First-principles data

According to PBEsol, the point defect Ti_Cu in Cu2CdGeTe4 (I-42m, No. 121) (site fraction 1/8) (remark: doubtful: the moment doesn't fit the electron count, so bands are partly filled on this k-mesh) has a calculated gap between the highest occupied and lowest unoccupied levels of 0.000 eV.

At the r2SCAN level, LaPdSi (Fdd2) shows a mean atomic volume of 22 Å^3/atom.